When Al substituting for Ni in NiCl2 [P63mc] (1 in 18) is calculated with r²SCAN+rVV10, the lattice parameter a is 3.453 angstrom, the unit cell dimension c is 11.46 angstrom, the doped-site bond distance d_avg, averaged over the 6 nearest neighbours is 2.327 angstrom and the change in cell volume per atom is 0.367 %.

When a substitutional Ag impurity at the Mo site in TaMoN [P4/nmm, #129] (with 25% silver) is calculated with HSE06, the DOS within ~0.4 eV of EF is 0.334 states/eV per atom.